Computed values

Compound  Space group  Case  Functional  Remark  Result
PrSbTe  P4/nmm, #129  wavelength: 633, thickness: 10  r²SCAN, for the best-conducting or the mean polarisation  above a zero of ε1 at 1.98 eV that is too damped to count  lowest plasmon energy for the most conductive or the average polarisation 15.21 eV
Ta3Mo  Immm, #71  -  r²SCAN, for the best-conducting or the mean polarisation  above a zero of ε1 at 2.06 eV that is too damped to count  lowest plasmon energy for the most conductive or the average polarisation 14.55 eV
Nb5Se2  I4/mmm, #139  -  r²SCAN, for the best-conducting or the mean polarisation  above a zero of ε1 at 2.36 eV that is too damped to count  lowest plasmon energy for the most conductive or the average polarisation 21.81 eV
CdSbP  R3m, #160  -  r²SCAN, for the best-conducting or the mean polarisation  -  lowest plasmon energy for the most conductive or the average polarisation 14.36 eV
Cu7In  Fm-3m, #225  -  r²SCAN, for the best-conducting or the mean polarisation  -  lowest plasmon energy for the most conductive or the average polarisation 10.42 eV
Ho4Ir3  R-3m, #166  -  r²SCAN+D4, for the best-conducting or the mean polarisation  above a zero of ε1 at 0.87 eV that is too damped to count  lowest plasmon energy for the most conductive or the average polarisation 11.92 eV
TmAg2In  Fm-3m, #225  -  r²SCAN, for the best-conducting or the mean polarisation  above a zero of ε1 at 0.96 eV that is too damped to count  lowest plasmon energy for the most conductive or the average polarisation 11.98 eV
Ti5Mn7  P-3m1  -  r²SCAN, for the best-conducting or the mean polarisation  above a zero of ε1 at 0.50 eV that is too damped to count  lowest plasmon energy for the most conductive or the average polarisation 10.82 eV
Ho3SnN  Pm-3m, #221  -  r²SCAN, for the best-conducting or the mean polarisation  -  lowest plasmon energy for the most conductive or the average polarisation 0.87 eV
CsNa6Hg4  P-6m2, #187  -  r²SCAN, for the best-conducting or the mean polarisation  -  lowest plasmon energy for the most conductive or the average polarisation 3.57 eV
Y3AlN2  P63/mmc, #194  -  r²SCAN, for the best-conducting or the mean polarisation  above a zero of ε1 at 2.47 eV that is too damped to count  lowest plasmon energy for the most conductive or the average polarisation 13.00 eV
WRu3  P-6m2, #187  -  r²SCAN+rVV10, for the best-conducting or the mean polarisation  above a zero of ε1 at 1.18 eV that is too damped to count  lowest plasmon energy for the most conductive or the average polarisation 10.96 eV
PaC  Fm-3m  wavelength: 555, thickness: 200  PBEsol, for the best-conducting or the mean polarisation  above a zero of ε1 at 1.87 eV that is too damped to count  lowest plasmon energy for the most conductive or the average polarisation 5.31 eV
AgTe3  Im-3m, #229  -  r²SCAN+rVV10, for the best-conducting or the mean polarisation  -  lowest plasmon energy for the most conductive or the average polarisation 2.89 eV
ErCo2Si2  I4/mmm, #139  -  r²SCAN, for the best-conducting or the mean polarisation  above a zero of ε1 at 1.94 eV that is too damped to count  lowest plasmon energy for the most conductive or the average polarisation 17.72 eV
Zr5Ga4  P63/mcm  -  r²SCAN, for the best-conducting or the mean polarisation  above a zero of ε1 at 2.29 eV that is too damped to count  lowest plasmon energy for the most conductive or the average polarisation 16.55 eV
Zr7N8  P-1  -  r²SCAN+rVV10, for the best-conducting or the mean polarisation  -  lowest plasmon energy for the most conductive or the average polarisation 2.36 eV
MnSn4  I4/mmm, #139  -  r²SCAN+rVV10, for the best-conducting or the mean polarisation  -  lowest plasmon energy for the most conductive or the average polarisation 13.87 eV
Co2CuGe2  Pmma, #51  -  r²SCAN, for the best-conducting or the mean polarisation  above a zero of ε1 at 2.28 eV that is too damped to count  lowest plasmon energy for the most conductive or the average polarisation 18.47 eV
Hf4PdCu  Cmmm, #65  -  r²SCAN, for the best-conducting or the mean polarisation  above a zero of ε1 at 0.93 eV that is too damped to count  lowest plasmon energy for the most conductive or the average polarisation 15.62 eV
Sr2Rh3Ga  R-3m  wavelength: 1000, thickness: 10  r²SCAN, for the best-conducting or the mean polarisation  above a zero of ε1 at 1.28 eV that is too damped to count  lowest plasmon energy for the most conductive or the average polarisation 9.88 eV
Sc2TiIr5B2  P4/mbm, #127  -  r²SCAN+rVV10, for the best-conducting or the mean polarisation  above a zero of ε1 at 1.14 eV that is too damped to count  lowest plasmon energy for the most conductive or the average polarisation 21.71 eV
Sm2Rh3Ga9  Cmcm  -  r²SCAN, for the best-conducting or the mean polarisation  above a zero of ε1 at 1.05 eV that is too damped to count  lowest plasmon energy for the most conductive or the average polarisation 15.59 eV
TiNb2C  Cmmm, #65  -  r²SCAN, for the best-conducting or the mean polarisation  above a zero of ε1 at 1.59 eV that is too damped to count  lowest plasmon energy for the most conductive or the average polarisation 11.20 eV
Rb2Mg5Ga3  I4/mmm, #139  -  r²SCAN, for the best-conducting or the mean polarisation  -  lowest plasmon energy for the most conductive or the average polarisation 9.78 eV
TiV2C  Cmmm, #65  -  r²SCAN, for the best-conducting or the mean polarisation  above a zero of ε1 at 1.28 eV that is too damped to count  lowest plasmon energy for the most conductive or the average polarisation 10.39 eV
TmMn2O6  P-31m, #162  -  r²SCAN, for the best-conducting or the mean polarisation  -  lowest plasmon energy for the most conductive or the average polarisation 0.87 eV
AcNiZn2  Pnma, #62  -  r²SCAN, for the best-conducting or the mean polarisation  -  lowest plasmon energy for the most conductive or the average polarisation 12.37 eV
HfGeSe  P4/nmm, #129  -  r²SCAN, for the best-conducting or the mean polarisation  above a zero of ε1 at 1.14 eV that is too damped to count  lowest plasmon energy for the most conductive or the average polarisation 19.51 eV
Nb2Mo  I4/mmm, #139  -  r²SCAN+rVV10, for the best-conducting or the mean polarisation  above a zero of ε1 at 2.25 eV that is too damped to count  lowest plasmon energy for the most conductive or the average polarisation 11.03 eV
V5Ge  P42/mmc, #131  wavelength: 633, thickness: 10  r²SCAN, for the best-conducting or the mean polarisation  above a zero of ε1 at 0.71 eV that is too damped to count  lowest plasmon energy for the most conductive or the average polarisation 20.97 eV
KMo3S3  P63/m, #176  wavelength: 633, thickness: 10  r²SCAN+rVV10, for the best-conducting or the mean polarisation  -  lowest plasmon energy for the most conductive or the average polarisation 0.86 eV; photon energy at which the interband ε2 reaches 1 for the best-conducting or the mean polarization 2.04 eV